Relaxed structures from a DFT study of Ni on Si's site at the threading edge (a-type) dislocation in SiC (P63mc)

They can include metastable forms and reference structures, such as a clean host or a free molecule. Learned potentials proposed many of the starting structures, and made any amorphous part.

The defect in the dipole's cell (C240NiSi239, charge -2, net moment 2 μB), relaxed in r2SCAN:
480
Lattice="13.9724 -16.1839 0.0157 16.7774 16.1839 -0.0009 0 0 10.0766" pbc="T T T"
Si 3.003 -3.273 0.005
Si 8.902 -3.331 0.008
Si 11.854 -3.198 0.007
Si 18.043 -3.046 0.01
Si 24.548 -3.037 0.014
Si 9.95 -0.523 0.005
Si 12.97 -0.446 0.006
Si 16.037 -0.388 0.015
Si 26.483 -0.398 0.014
Si 4.049 2.109 0.006
Si 7.653 2.099 0.019
Si 22.57 2.527 0.021
Si 19.83 2.552 0.016
Si 24.186 5.05 0.008
Si 18.191 5.11 0.007
Si 21.188 5.182 0.017
Si 19.651 7.717 0.006
Si 22.726 7.677 0.006
Si 21.304 -2.908 0.055
Si 4.803 -0.775 0.075
Si 7.11 -0.803 0.109
Si 19.187 -0.27 0.093
Si 23.322 -0.288 0.071
C 5.954 -3.476 1.849
C 14.846 -13.967 1.895
C 13.498 -11.273 1.894
C 16.629 -11.315 1.904
C 10.434 -11.241 1.887
C 8.998 -8.591 1.884
C 12.039 -8.601 1.891
C 15.116 -8.589 1.897
C 18.229 -8.574 1.902
C 21.332 -8.544 1.904
C 7.481 -6.01 1.877
C 10.501 -5.961 1.887
C 13.528 -5.904 1.894
C 16.614 -5.848 1.897
C 19.741 -5.752 1.909
C 22.888 -5.746 1.905
C 8.904 -3.364 1.884
C 3.018 -3.268 1.887
C 11.849 -3.224 1.895
C 14.883 -3.167 1.896
C 18.012 -3.064 1.902
C 24.583 -3.063 1.902
C 21.314 -2.994 1.9
C 7.291 -0.761 1.935
C 4.673 -0.687 1.924
C 1.833 -0.496 1.873
C 10.032 -0.545 1.885
C 12.973 -0.458 1.891
C 15.989 -0.398 1.901
C 26.53 -0.407 1.899
C 29.589 -0.444 1.895
C 19.015 -0.174 1.927
C 23.475 -0.234 1.899
C 4.109 2.095 1.893
C 7.512 2.058 1.901
C 10.785 2.215 1.892
C 13.892 2.296 1.885
C 25.512 2.333 1.879
C 28.519 2.254 1.888
C 16.873 2.387 1.871
C 19.784 2.533 1.872
C 22.595 2.498 1.881
C 5.822 4.812 1.889
C 8.981 4.886 1.898
C 12.108 4.975 1.891
C 15.166 5.033 1.885
C 24.194 5.033 1.883
C 18.172 5.092 1.881
C 21.185 5.131 1.885
C 22.721 7.647 1.88
C 10.469 7.676 1.89
C 13.563 7.7 1.887
C 16.614 7.712 1.884
C 19.65 7.689 1.882
C 21.196 10.213 1.876
C 18.174 10.328 1.883
C 12.046 10.395 1.885
C 15.134 10.377 1.884
C 16.811 13.03 1.885
C 13.751 13.064 1.885
Si 13.206 -14.861 2.522
Si 11.918 -12.161 2.521
Si 15.017 -12.185 2.519
Si 10.5 -9.489 2.523
Si 13.566 -9.493 2.523
Si 16.671 -9.495 2.522
Si 19.79 -9.506 2.52
Si 8.999 -6.861 2.523
Si 5.944 -6.825 2.523
Si 12.03 -6.836 2.523
Si 15.096 -6.783 2.522
Si 18.215 -6.716 2.521
Si 21.32 -6.667 2.522
Si 4.444 -4.254 2.515
Si 7.452 -4.296 2.515
Si 10.42 -4.211 2.521
Si 13.414 -4.116 2.523
Si 16.516 -4.031 2.523
Si 26.102 -3.988 2.529
Si 22.883 -3.858 2.523
Si 19.744 -3.84 2.523
Si 5.973 -1.777 2.51
Si 8.726 -1.618 2.52
Si 3.186 -1.507 2.531
Si 11.575 -1.437 2.52
Si 14.573 -1.376 2.518
Si 17.7 -1.267 2.519
Si 24.842 -1.274 2.526
Si 27.984 -1.342 2.525
Ni 21.455 -0.819 2.462
Si 5.719 0.97 2.467
Si 9.296 1.181 2.503
Si 2.369 1.253 2.501
Si 12.453 1.318 2.513
Si 15.496 1.38 2.515
Si 26.918 1.359 2.521
Si 18.435 1.514 2.497
Si 23.944 1.464 2.512
Si 4.212 3.913 2.496
Si 7.425 3.897 2.497
Si 10.599 4.021 2.508
Si 13.691 4.086 2.514
Si 16.713 4.146 2.514
Si 25.652 4.079 2.519
Si 19.702 4.239 2.525
Si 22.655 4.203 2.529
Si 8.929 6.729 2.511
Si 12.033 6.782 2.514
Si 15.102 6.807 2.517
Si 18.133 6.826 2.522
Si 21.18 6.835 2.527
Si 24.231 6.758 2.523
Si 19.661 9.409 2.522
Si 10.461 9.513 2.51
Si 13.575 9.491 2.515
Si 16.634 9.467 2.519
Si 18.259 12.076 2.52
Si 15.242 12.15 2.516
Si 17.055 14.805 2.513
Si 21.178 1.503 2.6
C 5.956 -1.864 4.327
C 13.256 -14.865 4.422
C 11.941 -12.168 4.417
C 15.035 -12.188 4.42
C 10.507 -9.498 4.415
C 13.572 -9.5 4.419
C 16.675 -9.496 4.424
C 19.791 -9.52 4.43
C 9.001 -6.871 4.407
C 5.942 -6.831 4.404
C 12.027 -6.848 4.415
C 15.088 -6.791 4.423
C 18.21 -6.719 4.43
C 21.321 -6.681 4.432
C 4.439 -4.28 4.388
C 7.453 -4.326 4.392
C 10.415 -4.237 4.405
C 13.389 -4.132 4.418
C 16.489 -4.039 4.429
C 26.146 -4.005 4.431
C 22.954 -3.913 4.44
C 19.713 -3.836 4.439
C 8.753 -1.694 4.401
C 3.229 -1.528 4.406
C 11.533 -1.464 4.415
C 14.52 -1.399 4.415
C 28.044 -1.355 4.421
C 17.625 -1.285 4.414
C 24.94 -1.298 4.419
C 21.835 -1.168 4.395
C 5.657 1.052 4.412
C 9.266 1.178 4.42
C 2.407 1.258 4.413
C 12.391 1.307 4.418
C 15.419 1.371 4.417
C 23.979 1.438 4.407
C 26.971 1.351 4.417
C 18.323 1.565 4.402
C 21.117 1.645 4.424
C 4.214 3.922 4.407
C 7.414 3.87 4.411
C 10.582 4.008 4.413
C 13.665 4.073 4.415
C 16.679 4.15 4.412
C 25.666 4.067 4.415
C 22.665 4.208 4.408
C 19.666 4.274 4.404
C 8.922 6.713 4.415
C 12.029 6.77 4.415
C 15.093 6.801 4.412
C 18.12 6.833 4.407
C 21.177 6.836 4.405
C 24.235 6.758 4.409
C 19.659 9.401 4.401
C 10.475 9.494 4.417
C 13.587 9.481 4.413
C 16.641 9.465 4.407
C 15.273 12.14 4.409
C 18.28 12.068 4.4
C 17.108 14.79 4.409
Si 14.87 -13.973 5.043
Si 10.437 -11.262 5.043
Si 13.506 -11.283 5.04
Si 16.633 -11.315 5.036
Si 8.997 -8.606 5.044
Si 12.039 -8.614 5.042
Si 15.117 -8.593 5.04
Si 18.234 -8.568 5.04
Si 21.331 -8.538 5.041
Si 7.477 -6.031 5.042
Si 10.496 -5.98 5.043
Si 13.52 -5.914 5.042
Si 16.611 -5.847 5.042
Si 19.756 -5.719 5.037
Si 22.894 -5.735 5.04
Si 5.95 -3.521 5.045
Si 8.895 -3.419 5.048
Si 3.041 -3.284 5.034
Si 11.825 -3.241 5.041
Si 14.859 -3.176 5.041
Si 18.009 -3.059 5.044
Si 24.616 -3.06 5.042
Si 21.395 -2.869 5.036
Si 4.786 -0.703 4.999
Si 12.916 -0.472 5.045
Si 29.64 -0.454 5.048
Si 15.927 -0.396 5.042
Si 26.566 -0.422 5.036
Si 23.436 -0.321 5.001
Si 7.505 2.02 5.036
Si 4.105 2.111 5.019
Si 10.76 2.21 5.037
Si 28.541 2.238 5.043
Si 13.852 2.28 5.042
Si 25.51 2.289 5.044
Si 22.593 2.447 5.045
Si 19.73 2.542 5.05
Si 5.82 4.809 5.026
Si 8.972 4.871 5.024
Si 12.096 4.966 5.032
Si 15.15 5.025 5.039
Si 24.196 5.013 5.044
Si 18.153 5.093 5.043
Si 21.179 5.106 5.037
Si 22.717 7.632 5.042
Si 10.466 7.673 5.029
Si 13.561 7.695 5.035
Si 16.611 7.709 5.038
Si 19.648 7.676 5.04
Si 21.194 10.197 5.04
Si 18.182 10.32 5.036
Si 12.056 10.392 5.032
Si 15.144 10.373 5.035
Si 16.84 13.022 5.034
Si 13.782 13.061 5.03
Si 7.265 -1.015 5.094
Si 9.967 -0.561 5.062
Si 1.906 -0.505 5.053
Si 18.873 -0.081 5.055
Si 16.817 2.389 5.053
C 14.863 -13.967 6.937
C 13.503 -11.27 6.93
C 16.627 -11.309 6.932
C 10.44 -11.243 6.929
C 9.005 -8.577 6.924
C 12.04 -8.594 6.929
C 15.115 -8.586 6.934
C 18.233 -8.578 6.94
C 21.332 -8.546 6.941
C 7.483 -5.998 6.917
C 10.494 -5.945 6.925
C 13.521 -5.896 6.932
C 16.612 -5.848 6.94
C 19.747 -5.743 6.939
C 22.876 -5.73 6.943
C 5.951 -3.499 6.907
C 3.036 -3.28 6.904
C 8.869 -3.348 6.914
C 11.816 -3.217 6.926
C 14.862 -3.164 6.933
C 18.003 -3.069 6.944
C 24.588 -3.057 6.945
C 5.129 -0.785 6.873
C 6.771 -0.808 6.887
C 2.031 -0.509 6.936
C 9.809 -0.547 6.939
C 12.876 -0.465 6.931
C 15.918 -0.411 6.928
C 26.594 -0.416 6.928
C 29.673 -0.45 6.937
C 18.941 -0.304 6.901
C 23.55 -0.328 6.907
C 4.106 2.113 6.922
C 7.589 2.09 6.933
C 10.8 2.23 6.932
C 28.541 2.249 6.932
C 13.88 2.293 6.933
C 25.52 2.308 6.93
C 16.869 2.363 6.937
C 19.741 2.58 6.915
C 22.633 2.551 6.907
C 5.831 4.797 6.927
C 8.997 4.902 6.92
C 12.112 4.986 6.925
C 15.166 5.033 6.927
C 18.159 5.116 6.922
C 24.208 5.058 6.923
C 21.182 5.171 6.907
C 10.469 7.686 6.926
C 13.565 7.707 6.926
C 16.612 7.726 6.922
C 19.646 7.709 6.916
C 22.723 7.67 6.918
C 21.194 10.222 6.914
C 18.178 10.337 6.916
C 12.049 10.402 6.927
C 15.141 10.387 6.923
C 16.841 13.034 6.918
C 13.771 13.069 6.921
C 21.298 -2.869 6.958
Si 4.575 -2.493 7.544
Si 7.39 5.78 7.549
Si 16.518 -13.111 7.565
Si 13.351 -13.05 7.563
Si 11.988 -10.368 7.562
Si 15.08 -10.389 7.561
Si 18.228 -10.429 7.562
Si 8.962 -10.315 7.566
Si 7.487 -7.715 7.564
Si 10.521 -7.703 7.564
Si 13.567 -7.688 7.562
Si 16.662 -7.667 7.562
Si 19.776 -7.604 7.562
Si 22.874 -7.575 7.566
Si 5.954 -5.184 7.563
Si 8.961 -5.095 7.567
Si 11.969 -5.003 7.562
Si 15.027 -4.962 7.562
Si 18.138 -4.881 7.563
Si 24.478 -4.852 7.566
Si 21.305 -4.761 7.567
Si 7.34 -2.545 7.568
Si 10.248 -2.329 7.563
Si 13.263 -2.256 7.56
Si 16.34 -2.198 7.562
Si 26.238 -2.186 7.564
Si 19.521 -2.064 7.565
Si 23.056 -2.065 7.575
Si 3.752 0.34 7.563
Si 8.091 0.337 7.583
Si 0.552 0.445 7.556
Si 11.241 0.453 7.567
Si 14.307 0.511 7.566
Si 25.147 0.538 7.564
Si 28.196 0.478 7.565
Si 17.314 0.592 7.575
Si 22.335 0.848 7.554
Si 20.122 0.893 7.561
Si 5.84 2.929 7.565
Si 9.131 3.095 7.555
Si 12.287 3.194 7.559
Si 27.068 3.172 7.564
Si 15.329 3.254 7.567
Si 24.127 3.322 7.569
Si 18.259 3.382 7.574
Si 21.197 3.472 7.563
Si 10.523 5.868 7.551
Si 13.618 5.92 7.557
Si 16.646 5.972 7.562
Si 19.661 5.989 7.564
Si 22.714 5.952 7.565
Si 21.187 8.508 7.561
Si 12.018 8.605 7.553
Si 15.096 8.615 7.556
Si 18.141 8.592 7.558
Si 19.724 11.158 7.556
Si 13.625 11.292 7.552
Si 16.697 11.264 7.554
Si 18.416 13.901 7.553
Si 15.369 13.961 7.55
C 8.953 -10.305 9.447
C 7.491 -7.696 9.444
C 5.959 -5.151 9.435
C 8.978 -5.077 9.449
C 4.519 -2.479 9.428
C 7.397 -2.504 9.434
C 3.565 0.367 9.432
C 8.285 0.374 9.44
C 11.346 0.474 9.449
C 20.414 0.885 9.44
C 22.042 0.861 9.438
C 27.04 3.192 9.448
C 15.37 3.274 9.448
C 24.097 3.33 9.439
C 18.305 3.387 9.44
C 21.204 3.524 9.427
C 16.66 5.978 9.447
C 19.665 6.011 9.442
C 22.719 5.975 9.441
C 21.193 8.524 9.442
C 15.096 8.621 9.449
C 18.138 8.601 9.446
C 19.711 11.165 9.445
C 13.611 11.297 9.449
C 16.683 11.274 9.448
C 18.369 13.913 9.444
C 15.327 13.969 9.446
C 14.433 -15.725 9.456
C 16.492 -13.102 9.468
C 13.321 -13.036 9.458
C 11.978 -10.356 9.454
C 15.073 -10.381 9.463
C 18.228 -10.435 9.469
C 10.523 -7.692 9.452
C 13.569 -7.677 9.459
C 16.665 -7.665 9.464
C 19.773 -7.608 9.467
C 22.876 -7.584 9.469
C 11.983 -4.986 9.457
C 15.041 -4.95 9.46
C 18.146 -4.876 9.465
C 24.467 -4.853 9.467
C 21.305 -4.787 9.461
C 10.296 -2.305 9.452
C 13.308 -2.239 9.457
C 16.382 -2.184 9.463
C 26.198 -2.181 9.465
C 19.566 -2.061 9.484
C 23.008 -2.079 9.482
C 14.394 0.53 9.455
C 28.125 0.492 9.457
C 17.451 0.608 9.454
C 25.035 0.563 9.45
C 5.845 2.884 9.462
C 9.162 3.108 9.462
C 12.325 3.21 9.456
C 7.391 5.774 9.456
C 10.534 5.873 9.456
C 13.631 5.93 9.451
C 12.017 8.609 9.452
Si 14.812 -13.962 10.082
Si 13.483 -11.264 10.081
Si 16.612 -11.303 10.082
Si 10.419 -11.237 10.081
Si 8.996 -8.573 10.083
Si 12.036 -8.588 10.081
Si 15.114 -8.578 10.08
Si 18.235 -8.571 10.081
Si 21.333 -8.537 10.083
Si 7.483 -5.978 10.082
Si 10.503 -5.938 10.082
Si 13.535 -5.883 10.08
Si 16.628 -5.833 10.08
Si 19.756 -5.74 10.088
Si 22.869 -5.726 10.087
Si 5.95 -3.436 10.064
Si 14.903 -3.144 10.082
Si 1.899 -0.498 10.066
Si 29.585 -0.44 10.085
Si 10.858 2.242 10.078
Si 13.946 2.306 10.077
Si 25.463 2.314 10.08
Si 28.486 2.256 10.08
Si 16.945 2.37 10.074
Si 5.832 4.797 10.066
Si 9.013 4.915 10.074
Si 12.134 4.998 10.074
Si 15.191 5.042 10.076
Si 10.473 7.695 10.07
Si 13.568 7.717 10.073
Si 16.618 7.726 10.078
Si 21.198 10.241 10.079
Si 18.167 10.34 10.078
Si 12.033 10.416 10.07
Si 15.127 10.395 10.073
Si 16.802 13.045 10.075
Si 13.729 13.084 10.072

The defect in the dipole's cell (C240NiSi239, charge +1, net moment 1 μB), relaxed in r2SCAN:
480
Lattice="13.9724 -16.1839 0.0157 16.7774 16.1839 -0.0009 0 0 10.0766" pbc="T T T"
Si 3.005 -3.265 0.004
Si 8.903 -3.327 0.009
Si 11.852 -3.203 0.009
Si 9.953 -0.524 0.007
Si 12.974 -0.453 0.008
Si 16.039 -0.4 0.018
Si 4.038 2.108 0.008
Si 7.66 2.096 0.023
Si 10.874 2.236 0.006
Si 13.972 2.297 0.01
Si 16.986 2.363 0.012
Si 9.021 4.907 0.002
Si 12.151 4.987 0.003
Si 15.212 5.035 0.006
Si 18.209 5.118 0.011
Si 4.803 -0.769 0.074
Si 7.112 -0.798 0.11
Si 19.216 -0.277 0.104
C 5.956 -3.467 1.848
C 14.808 -13.968 1.896
C 10.385 -11.266 1.888
C 13.468 -11.283 1.896
C 16.615 -11.317 1.906
C 8.98 -8.601 1.883
C 12.021 -8.614 1.892
C 15.106 -8.595 1.899
C 18.23 -8.571 1.905
C 21.335 -8.545 1.907
C 7.485 -5.999 1.875
C 10.498 -5.966 1.887
C 13.526 -5.909 1.896
C 16.616 -5.848 1.899
C 22.899 -5.767 1.896
C 19.758 -5.733 1.907
C 8.908 -3.358 1.884
C 3.016 -3.258 1.885
C 11.854 -3.225 1.897
C 14.891 -3.166 1.901
C 18.025 -3.05 1.906
C 24.602 -3.075 1.891
C 21.385 -2.978 1.867
C 7.295 -0.754 1.936
C 4.672 -0.679 1.924
C 1.822 -0.491 1.871
C 10.042 -0.543 1.887
C 12.991 -0.461 1.894
C 16.021 -0.399 1.905
C 26.493 -0.414 1.886
C 29.566 -0.444 1.89
C 23.369 -0.326 1.866
C 4.093 2.099 1.894
C 7.521 2.062 1.903
C 10.818 2.212 1.897
C 28.434 2.244 1.89
C 13.966 2.288 1.896
C 25.304 2.294 1.887
C 17.033 2.386 1.888
C 22.153 2.532 1.86
C 20.195 2.578 1.87
C 5.82 4.812 1.892
C 8.993 4.882 1.902
C 12.132 4.965 1.896
C 15.202 5.019 1.891
C 24.144 5.017 1.878
C 18.213 5.084 1.885
C 21.185 5.216 1.868
C 10.48 7.665 1.891
C 13.578 7.689 1.889
C 16.629 7.705 1.886
C 19.648 7.717 1.878
C 22.725 7.675 1.875
C 21.197 10.227 1.874
C 18.172 10.34 1.881
C 12.056 10.384 1.883
C 15.139 10.373 1.883
C 16.808 13.037 1.882
C 13.754 13.064 1.88
C 19.092 -0.186 1.995
Si 13.157 -14.86 2.522
Si 11.882 -12.168 2.522
Si 14.996 -12.187 2.521
Si 10.478 -9.501 2.523
Si 13.549 -9.501 2.525
Si 16.661 -9.499 2.524
Si 19.788 -9.515 2.523
Si 8.992 -6.861 2.522
Si 5.948 -6.8 2.521
Si 12.021 -6.843 2.524
Si 15.088 -6.792 2.525
Si 18.208 -6.721 2.524
Si 21.324 -6.688 2.525
Si 7.455 -4.286 2.515
Si 4.446 -4.24 2.514
Si 10.419 -4.212 2.522
Si 13.41 -4.122 2.525
Si 16.508 -4.039 2.527
Si 22.974 -3.953 2.521
Si 26.135 -4.007 2.523
Si 19.71 -3.862 2.531
Si 5.974 -1.768 2.509
Si 8.729 -1.613 2.521
Si 3.183 -1.498 2.531
Si 11.579 -1.438 2.522
Si 14.577 -1.375 2.523
Si 17.679 -1.254 2.535
Si 21.88 -1.292 2.528
Si 24.886 -1.29 2.517
Si 27.98 -1.341 2.522
Si 5.711 0.973 2.47
Si 9.313 1.18 2.507
Si 2.346 1.257 2.502
Si 12.495 1.316 2.519
Si 15.59 1.381 2.528
Si 26.808 1.357 2.521
Si 23.622 1.457 2.524
Si 18.669 1.569 2.509
Si 4.202 3.912 2.499
Si 7.429 3.893 2.5
Si 10.616 4.014 2.513
Si 13.721 4.079 2.521
Si 25.589 4.063 2.517
Si 16.757 4.15 2.523
Si 22.583 4.234 2.515
Si 19.77 4.28 2.519
Si 8.936 6.717 2.514
Si 12.05 6.77 2.518
Si 15.12 6.8 2.521
Si 18.154 6.834 2.523
Si 24.21 6.762 2.52
Si 21.181 6.898 2.521
Si 19.66 9.434 2.52
Si 10.486 9.486 2.511
Si 13.592 9.479 2.515
Si 16.645 9.468 2.519
Si 15.253 12.148 2.513
Si 18.261 12.088 2.519
Si 17.047 14.811 2.511
Ni 20.51 0.182 3.56
C 5.954 -1.859 4.326
C 13.23 -14.866 4.42
C 11.919 -12.174 4.417
C 15.021 -12.189 4.421
C 10.492 -9.508 4.414
C 13.562 -9.506 4.42
C 16.67 -9.498 4.427
C 19.791 -9.523 4.432
C 8.994 -6.877 4.405
C 12.021 -6.855 4.415
C 5.941 -6.824 4.401
C 15.085 -6.799 4.425
C 18.212 -6.721 4.431
C 21.324 -6.685 4.432
C 4.439 -4.273 4.386
C 7.453 -4.322 4.391
C 10.414 -4.241 4.405
C 13.387 -4.139 4.42
C 16.486 -4.053 4.431
C 26.15 -4.014 4.425
C 22.952 -3.908 4.434
C 19.714 -3.827 4.437
C 8.753 -1.693 4.402
C 3.227 -1.521 4.405
C 11.53 -1.467 4.417
C 14.506 -1.405 4.42
C 28.037 -1.359 4.415
C 17.56 -1.31 4.422
C 24.939 -1.306 4.406
C 21.853 -1.155 4.355
C 5.651 1.058 4.413
C 9.277 1.179 4.423
C 2.391 1.262 4.413
C 12.411 1.304 4.422
C 26.933 1.341 4.408
C 15.449 1.365 4.424
C 23.936 1.42 4.383
C 18.351 1.563 4.404
C 4.208 3.924 4.409
C 7.417 3.868 4.415
C 10.593 4.005 4.417
C 13.681 4.068 4.421
C 16.698 4.144 4.419
C 25.64 4.056 4.41
C 19.696 4.242 4.401
C 22.641 4.189 4.397
C 8.927 6.708 4.417
C 24.219 6.748 4.406
C 12.037 6.765 4.418
C 15.106 6.793 4.416
C 18.137 6.819 4.408
C 21.176 6.845 4.397
C 19.66 9.408 4.398
C 10.477 9.491 4.416
C 13.594 9.473 4.412
C 16.649 9.458 4.407
C 15.276 12.136 4.405
C 18.28 12.072 4.398
C 17.102 14.792 4.406
C 21.146 1.502 4.628
Si 14.857 -13.972 5.043
Si 10.422 -11.266 5.043
Si 13.494 -11.288 5.042
Si 16.625 -11.32 5.038
Si 8.988 -8.608 5.043
Si 12.029 -8.621 5.043
Si 15.109 -8.602 5.043
Si 18.231 -8.582 5.044
Si 21.332 -8.558 5.045
Si 7.477 -6.024 5.042
Si 10.491 -5.983 5.043
Si 13.513 -5.922 5.044
Si 16.603 -5.862 5.046
Si 22.896 -5.761 5.047
Si 19.753 -5.746 5.042
Si 5.95 -3.515 5.045
Si 8.894 -3.418 5.048
Si 3.043 -3.275 5.033
Si 11.82 -3.245 5.043
Si 14.847 -3.185 5.046
Si 24.639 -3.077 5.041
Si 4.786 -0.697 5
Si 29.64 -0.453 5.047
Si 26.578 -0.424 5.037
Si 23.491 -0.312 5.021
Si 7.504 2.017 5.039
Si 4.098 2.112 5.02
Si 10.767 2.206 5.04
Si 28.522 2.237 5.039
Si 13.863 2.279 5.047
Si 25.492 2.29 5.029
Si 5.818 4.8 5.029
Si 8.976 4.86 5.028
Si 12.104 4.958 5.038
Si 15.159 5.022 5.047
Si 24.183 5.013 5.043
Si 18.168 5.085 5.049
Si 21.182 5.126 5.035
Si 22.715 7.645 5.041
Si 10.471 7.658 5.032
Si 13.57 7.686 5.038
Si 16.621 7.703 5.04
Si 19.652 7.689 5.041
Si 21.195 10.208 5.039
Si 18.185 10.327 5.036
Si 12.067 10.378 5.031
Si 15.152 10.367 5.034
Si 16.844 13.025 5.032
Si 13.793 13.055 5.027
Si 17.978 -3.074 5.056
Si 21.371 -2.925 5.059
Si 7.265 -1.019 5.097
Si 9.964 -0.562 5.065
Si 1.903 -0.5 5.053
Si 12.903 -0.475 5.052
Si 15.885 -0.401 5.062
Si 18.737 -0.114 5.086
Si 16.824 2.395 5.061
Si 19.724 2.536 5.091
Si 22.614 2.457 5.068
C 14.846 -13.969 6.938
C 10.421 -11.254 6.93
C 13.487 -11.277 6.932
C 16.618 -11.312 6.934
C 8.997 -8.579 6.922
C 12.029 -8.602 6.93
C 15.108 -8.593 6.936
C 18.23 -8.583 6.942
C 21.334 -8.554 6.944
C 7.483 -5.992 6.915
C 10.491 -5.948 6.924
C 13.517 -5.904 6.934
C 16.611 -5.856 6.942
C 19.748 -5.748 6.941
C 22.879 -5.739 6.943
C 5.951 -3.493 6.906
C 3.037 -3.274 6.902
C 8.87 -3.347 6.914
C 11.815 -3.222 6.927
C 14.861 -3.172 6.936
C 18.003 -3.078 6.949
C 24.592 -3.067 6.935
C 5.129 -0.78 6.874
C 6.77 -0.804 6.889
C 2.026 -0.507 6.935
C 9.811 -0.548 6.942
C 12.878 -0.47 6.937
C 29.664 -0.453 6.934
C 15.919 -0.417 6.945
C 26.584 -0.425 6.925
C 18.943 -0.316 6.903
C 23.534 -0.338 6.896
C 4.098 2.114 6.924
C 7.592 2.089 6.936
C 10.812 2.226 6.937
C 28.516 2.242 6.93
C 13.898 2.286 6.94
C 25.491 2.297 6.922
C 19.745 2.582 6.932
C 22.631 2.557 6.909
C 5.829 4.793 6.93
C 9.003 4.896 6.924
C 12.124 4.979 6.931
C 15.181 5.023 6.935
C 18.171 5.111 6.927
C 24.196 5.055 6.921
C 21.182 5.189 6.892
C 10.475 7.678 6.928
C 13.575 7.698 6.928
C 16.621 7.722 6.923
C 19.647 7.718 6.913
C 22.722 7.68 6.914
C 21.194 10.231 6.911
C 18.18 10.342 6.914
C 12.054 10.393 6.925
C 15.146 10.382 6.921
C 16.841 13.034 6.915
C 13.773 13.062 6.916
C 21.302 -2.87 6.952
C 16.892 2.353 6.95
Si 4.576 -2.488 7.544
Si 22.329 0.857 7.533
Si 21.198 3.501 7.536
Si 13.634 11.283 7.55
Si 15.374 13.959 7.548
Si 13.335 -13.054 7.564
Si 16.508 -13.114 7.567
Si 11.974 -10.375 7.564
Si 15.07 -10.397 7.564
Si 18.222 -10.439 7.565
Si 8.953 -10.312 7.565
Si 7.487 -7.704 7.562
Si 10.514 -7.704 7.564
Si 13.558 -7.697 7.564
Si 16.655 -7.68 7.565
Si 19.774 -7.623 7.564
Si 5.955 -5.175 7.563
Si 8.961 -5.091 7.567
Si 11.964 -5.008 7.563
Si 15.019 -4.973 7.564
Si 18.13 -4.897 7.565
Si 24.489 -4.87 7.559
Si 21.307 -4.789 7.558
Si 7.34 -2.542 7.569
Si 10.246 -2.33 7.564
Si 13.256 -2.262 7.564
Si 16.328 -2.209 7.569
Si 26.25 -2.197 7.557
Si 19.508 -2.075 7.564
Si 23.069 -2.086 7.552
Si 3.749 0.342 7.564
Si 8.091 0.337 7.586
Si 0.548 0.444 7.555
Si 11.24 0.449 7.571
Si 14.301 0.506 7.576
Si 25.146 0.533 7.554
Si 28.194 0.475 7.561
Si 17.307 0.585 7.598
Si 20.115 0.892 7.56
Si 5.837 2.923 7.568
Si 9.136 3.088 7.559
Si 12.297 3.186 7.565
Si 15.341 3.248 7.578
Si 27.048 3.165 7.563
Si 24.12 3.332 7.575
Si 18.266 3.389 7.592
Si 7.391 5.766 7.552
Si 10.53 5.854 7.555
Si 13.628 5.911 7.562
Si 16.654 5.973 7.566
Si 19.662 6.007 7.561
Si 22.714 5.971 7.559
Si 21.188 8.522 7.559
Si 8.906 8.586 7.55
Si 12.026 8.591 7.553
Si 15.103 8.611 7.557
Si 18.143 8.601 7.558
Si 19.726 11.167 7.555
Si 16.702 11.267 7.553
Si 18.418 13.905 7.552
C 8.934 -10.31 9.447
C 7.49 -7.687 9.44
C 5.96 -5.144 9.433
C 8.979 -5.072 9.448
C 4.52 -2.473 9.427
C 7.399 -2.499 9.434
C 3.557 0.369 9.432
C 8.293 0.376 9.442
C 25.01 0.54 9.446
C 20.425 0.879 9.436
C 22.046 0.862 9.416
C 21.201 3.563 9.368
C 19.665 6.028 9.435
C 22.717 5.993 9.432
C 21.193 8.536 9.439
C 15.104 8.616 9.45
C 18.139 8.61 9.443
C 19.711 11.174 9.444
C 13.616 11.29 9.446
C 16.683 11.277 9.446
C 18.366 13.917 9.443
C 15.324 13.967 9.442
C 14.419 -15.728 9.455
C 16.475 -13.106 9.47
C 13.289 -13.047 9.461
C 11.954 -10.368 9.457
C 15.056 -10.39 9.466
C 18.222 -10.439 9.472
C 10.514 -7.696 9.452
C 13.558 -7.686 9.461
C 16.659 -7.672 9.467
C 19.774 -7.61 9.471
C 11.981 -4.99 9.458
C 15.039 -4.958 9.463
C 18.147 -4.881 9.468
C 24.475 -4.865 9.461
C 21.312 -4.791 9.461
C 10.301 -2.304 9.453
C 13.313 -2.244 9.46
C 16.389 -2.193 9.469
C 26.199 -2.192 9.456
C 19.584 -2.071 9.489
C 23.016 -2.094 9.453
C 11.358 0.47 9.453
C 14.411 0.52 9.463
C 28.105 0.481 9.453
C 17.485 0.585 9.485
C 5.843 2.883 9.466
C 9.175 3.104 9.467
C 12.351 3.2 9.464
C 26.992 3.172 9.455
C 15.408 3.258 9.463
C 24.06 3.327 9.451
C 18.34 3.38 9.464
C 7.395 5.769 9.46
C 10.547 5.864 9.46
C 13.65 5.919 9.457
C 16.677 5.972 9.452
C 8.909 8.591 9.454
C 12.028 8.598 9.452
Si 21.32 -2.938 10.044
Si 14.791 -13.965 10.083
Si 13.462 -11.272 10.083
Si 16.599 -11.309 10.085
Si 10.393 -11.246 10.081
Si 8.987 -8.571 10.081
Si 12.022 -8.596 10.082
Si 15.101 -8.587 10.082
Si 18.228 -8.581 10.082
Si 21.335 -8.551 10.084
Si 7.484 -5.967 10.08
Si 10.498 -5.94 10.082
Si 13.526 -5.892 10.082
Si 16.618 -5.846 10.081
Si 19.749 -5.754 10.081
Si 22.886 -5.75 10.071
Si 5.952 -3.428 10.063
Si 14.897 -3.155 10.084
Si 18.036 -3.06 10.083
Si 24.572 -3.059 10.068
Si 1.894 -0.495 10.064
Si 26.484 -0.41 10.072
Si 29.58 -0.442 10.08
Si 23.333 -0.297 10.059
Si 28.453 2.248 10.081
Si 25.41 2.304 10.085
Si 22.509 2.549 10.066
Si 19.889 2.569 10.073
Si 5.829 4.788 10.069
Si 24.167 5.059 10.082
Si 21.188 5.218 10.074
Si 10.486 7.68 10.071
Si 13.583 7.706 10.075
Si 16.629 7.727 10.079
Si 19.652 7.739 10.079
Si 22.726 7.699 10.078
Si 21.199 10.256 10.078
Si 12.05 10.399 10.066
Si 15.138 10.39 10.072
Si 18.17 10.351 10.076
Si 16.806 13.047 10.073
Si 13.742 13.074 10.065
